Calculated properties

According to HSE12s, orthorhombic BiF3 has a calculated minimum vertical band gap of 6.217 eV. According to HSE12s, the (110) surface of Cu2O (Cmcm) (13.1 Å film) has a calculated minimum vertical band gap of 2.143 eV. Experimentally, bulk Cu2O (Pn-3m) has a band gap of 2.0 eV (bulk).